First-principles data

| Formula | Space group | System | Theory | Remark | Result | experiment |
|---|---|---|---|---|---|---|
| Cd₇S₆Se | #160 | - | rSCAN | doubtful: it includes the strain energy of another functional's geometry | enthalpy of formation -0.8 eV atom⁻¹ | - |
| HfNbSi₂ | #71 | - | PET-OMat-S (machine-learned potential) | - | volume 17 Å^3/atom | - |
| Ga₃AlN₄ | #38 | - | DFT (r2SCAN) | - | volume 11 Å^3/atom | - |
| M'-LuTaO₄ | #13 | +1% uniaxial strain along [010] | SevenNet-l3i5 (machine-learned potential) | - | strain energy per atom 0.349 meV/atom; uniaxial stress σ (positive in tension) 0.927 GPa | - |
| HfZr₂GeO₈ | #10 | - | DFT (PBEsol) | doubtful | harmonic average of the effective mass of holes over crystal directions 0.911 m0 | - |
| Mg₂Cd₃Co₃O₈ | #6 | - | DFT (PBEsol) | not the ground state | mass per unit volume 5.516 g/cm3; mean NN distance 1.985 Å; lattice constant a 5.750 Å; length of lattice vector b 3.328 Å; cell length c 11.06 Å; ∠(a, c) of the conventional cell 100.8 deg | - |
| Cd₃B₂Pb₃C₂ | #187 | at 8 GPa | DFT (PBE) | - | lattice constant a 3.871 Å; cell length c 14.00 Å; mass per unit volume 9.180 g/cm3; mean NN distance 2.348 Å; minimum distance from Pb to its nearest neighbors 2.235 Å; longest Pb bond length in the first coordination shell 2.510 Å | - |
| AuBiSe₂ | #156 | - | PET-OMat-S (machine-learned potential) | - | volume 32 Å^3/atom | - |
| Ga₅Al₃N₈ | #8 | +1.5% uniaxial strain along [001] | GLLB-SC | - | theoretical lowest direct band-gap energy E_dir 4.173 eV | - |
| L10 FePd | #123 | - | MACE-MPA-0 (machine-learned potential) | - | volume 14 Å^3/atom | - |
| SiO₂ | #70 | +3.6% uniaxial strain along [001], other dimensions held | DFT (PBEsol) | - | electron effective mass 0.51 m0 | SiO2 (amorphous): electron mass = 0.5 m_e (film, tunnelling effective mass, thermally grown thin oxide, Fowler-Nordheim tunnelling) |
| YScGaN3 | P3m1 | - | DFT (PBEsol) | - | elastic stiffness constant C13 100.2 GPa; elastic stiffness constant C33 378.5 GPa; elastic stiffness constant C44 79.99 GPa; polycrystalline Poisson's ratio ν (Hill average) 0.317; longitudinal sound speed in the polycrystalline material 7.187 km/s; shear sound speed (polycrystalline) 3.718 km/s | - |
| Ga₃RuC₄ | #71 | - | vdW-DF | doubtful: it includes the strain energy of another functional's geometry | enthalpy of formation 0.8 eV atom⁻¹ | - |
| Zn₃S₂Se | #156 | - | PBE+D3(BJ) | - | theoretical energy gap 1.5 eV | - |
| SrFe2GeO6 | P4/mmm | at 2 GPa | DFT (r2SCAN) | - | magnetic moment per atom 0.8 Bohr magnetons per atom | - |
| Cd₂STe | #156 | +1.5% biaxial strain in the (0001) plane | DFT (PBEsol) | - | strain perpendicular to the (0001) plane -1.274 % | - |